Computed values

Within BEEF-vdW, H4KRb2Tl (Cmmm, orthorhombic) is found to have a hole mass (harmonic mean over directions) of 1.150 m_e, a shear modulus (Hill average) of 9.65 GPa, a Young's modulus (Hill average) of 23.08 GPa, a Poisson's ratio (Hill average) of 0.195 and a longitudinal speed of sound in a polycrystal of 2.744 km/s.
Mg6SSe5 (C2/m, monoclinic) was studied in HLE17 (remark: doubtful), where its hole mass (harmonic mean over directions) equals 0.485 m_e.
Within r2SCAN, AuBr3Cs4 (Cmmm, orthorhombic) (remark: doubtful) is found to have a hole mass (harmonic mean over directions) of 2.364 m_e.
CdHg2MgS4 (Cm, monoclinic) was studied in LDA, where its hole mass (harmonic mean over directions) equals 0.129 m_e.
Within mTASK, BeNaSb (P-6m2, hexagonal) is found to have a hole mass (harmonic mean over directions) of 0.283 m_e.
Na2S4ScY (P2/m, monoclinic) was studied in r2SCAN, where its hole mass (harmonic mean over directions) equals 0.558 m_e and its highest zone-centre vibration of the computed cell equals 309.8 cm⁻¹.
Ca2MgTe3 (P-3m1, trigonal) was studied in SCAN+rVV10, where its hole mass (harmonic mean over directions) equals 0.364 m_e.
Within r2SCAN, CsLi2P (Pmmn, orthorhombic) (remark: doubtful) is found to have a hole mass (harmonic mean over directions) of 0.568 m_e.
Within SOGGA11, Cd2HgSe4Zn (Cm, monoclinic) is found to have a hole mass (harmonic mean over directions) of 0.322 m_e.
Within r2SCAN, Sr2CuAgF8 (Fmmm) (remark: doubtful) is found to have a hole mass (harmonic mean over directions) of 2.508 m_e.
Al6Sn5 (R-3c, rhombohedral) was studied in LDA (remark: doubtful: the gap is so narrow that the bands may be inverted), where its hole mass (harmonic mean over directions) equals 0.092 m_e.
CsNbS2 (P-6m2, hexagonal) was studied in r2SCAN (remark: doubtful: the gap is so narrow that the bands may be inverted), where its hole mass (harmonic mean over directions) equals 0.450 m_e.
Au2KNaTe2 (Amm2, orthorhombic) was studied in r2SCAN, where its hole mass (harmonic mean over directions) equals 0.623 m_e.
Al4As4InSb (R3m, rhombohedral) was studied in vdW-DF3-opt1, where its hole mass (harmonic mean over directions) equals 0.209 m_e.
BrClCuLi4N (Imm2, orthorhombic) was studied in HISS, where its hole mass (harmonic mean over directions) equals 1.167 m_e, its shear modulus (Hill average) equals 20.90 GPa, its Young's modulus (Hill average) equals 53.18 GPa, its highest zone-centre vibration of the computed cell equals 770.0 cm⁻¹, its energy of mixing from Li4CuNBr2 and Li4CuNCl2 in the Immm structure equals 3.959 meV/atom and its Poisson's ratio (Hill average) equals 0.272.
Within r2SCAN, NaK2AgO2 (I4/mmm) is found to have a hole mass (harmonic mean over directions) of 2.295 m_e.
KRhSe2 (R3m, rhombohedral) was studied in r2SCAN, where its hole mass (harmonic mean over directions) equals 1.419 m_e.
Within PBEsol+U, B2BiFeO6 (R-3, rhombohedral) (remark: not the ground state) is found to have a hole mass (harmonic mean over directions) of 1.482 m_e and a largest spin moment on one atom of 4.335 μB.
BaO5Sr4 (I4/mmm, tetragonal) was studied in r2SCAN, where its hole mass (harmonic mean over directions) equals 0.865 m_e.
SnPtS4 (P-3m1) was studied in rev-vdW-DF2, where its hole mass (harmonic mean over directions) equals 1.217 m_e, its shear modulus (Hill average) equals 26.50 GPa, its Young's modulus (Hill average) equals 65.63 GPa, its elastic constant C11 equals 156.8 GPa and its elastic constant C12 equals 44.98 GPa.
Within PBEsol, Ga2Al3P2Sb3 (R3m) is found to have a hole mass (harmonic mean over directions) of 0.152 m_e, a shear modulus (Hill average) of 35.25 GPa, a Young's modulus (Hill average) of 89.13 GPa, an elastic constant C11 of 115.9 GPa and an elastic constant C12 of 38.70 GPa.
NbO5V (P21/m, monoclinic) was studied in LDA+U (remark: doubtful), where its hole mass (harmonic mean over directions) equals 2.191 m_e.
CaMoO6Pb2 (C2/m, monoclinic) was studied in optB86b-vdW, where its hole mass (harmonic mean over directions) equals 0.780 m_e.
CO4Si (P1, triclinic) was studied in LDA (remark: doubtful), where its hole mass (harmonic mean over directions) equals 3.935 m_e.
BrCl3Mg2 (Pmm2, orthorhombic) was studied in r²SCAN+D3(BJ) (remark: doubtful), where its hole mass (harmonic mean over directions) equals 1.817 m_e.
CaN4Si2Zn (I-4, tetragonal) was studied in WC, where its hole mass (harmonic mean over directions) equals 2.792 m_e.
O4Rb3V (P-43m, cubic) was studied in r2SCAN (remark: doubtful), where its hole mass (harmonic mean over directions) equals 2.539 m_e.
AsCa4P11 (P1, triclinic) was studied in PBEsol, where its hole mass (harmonic mean over directions) equals 0.514 m_e, its shear modulus (Hill average) equals 24.59 GPa, its Young's modulus (Hill average) equals 59.56 GPa, its Poisson's ratio (Hill average) equals 0.211 and its longitudinal speed of sound in a polycrystal equals 4.862 km/s.
HgMg4SSe4 (R3m, rhombohedral) was studied in PBEsol, where its hole mass (harmonic mean over directions) equals 0.285 m_e.
Within r2SCAN, C3NSc5 (P63mc, hexagonal) (remark: doubtful: the gap is so narrow that the bands may be inverted) is found to have a hole mass (harmonic mean over directions) of 1.306 m_e.
GaLi2ScSe4 (I-4, tetragonal) was studied in AM05 (remark: doubtful), where its hole mass (harmonic mean over directions) equals 1.308 m_e.
Within PBEsol, LiN2Ta (R-3m, rhombohedral) (remark: doubtful) is found to have a hole mass (harmonic mean over directions) of 0.777 m_e.